Formula  Space group  Method  Mean on site force constant (Li) [N/m]  Mean on site force constant (Ga) [N/m]  Mean on site force constant (Al) [N/m]  Mean on site force constant (Se) [N/m]
Li2GaAlSe4  I-4  DFT (r2SCAN)  43  160  176  126